Computed values

crystal	symmetry	method	remark	E_mix (ref. Cu₂ZnGeTe₄ and Cu₂ZnGeS₄, both I-42m) [meV/atom]
monoclinic Cu2 Ge1 S1 Te3 Zn1	Cm	HISS	doubtful: it includes the strain energy of another functional's geometry	30.87